We ran DFT-HSE06 on potassium yttrium sulfate (KY(SO4)2) in C2/m, #12 and found that its computed smallest valence-to-conduction band separation at the same k-point is 7.41 eV, its crystal density is 2.66 g/cm3 and its decomposition energy ΔEd (compound minus competing phases) is -8 meV atom⁻¹.